Compound; Space group; Case; Functional; Distance between the Mo-P neighbours that the load stretches most (at 12.5% tensile strain) [Å]; Distance between the Mo-P neighbours that the load stretches most (at 15% tensile strain) [Å]
molybdenum phosphide; P-6m2, no. 187; WC-type, uniaxial tension along [0001], other stress components relaxed; r²SCAN; 2.533; 2.549